Calculated properties

a-InGaZnO<sub>4</sub> at a low density of 5.53 g/cm³, O atom (bonded to 1 In, 1 Ga and 1 Zn at 1.83 to 2.06 Å), undefected host, quenched structure no. 7
functional: DFT (r2SCAN)
remark: such values missed their lab check; a learned potential made the glass
C_Q (e²qQ/h) of ¹⁷O: 4.69 MHz
asymmetry parameter η of the electric field gradient tensor: 0.57

amorphous SiO2 of low density, one Kr atom, at one cell's lowest site, centred 3.5 Å from the nearest atom of the undisturbed glass, closest contact Kr to O 3.50 Å
functional: PBE0-D3(BJ) on r2SCAN+rVV10 geometries
remark: not checked against measurements; the glass is a bond-switching model
E<sub>sol</sub> (vs. free gas, < 0 if bound): -0.33 eV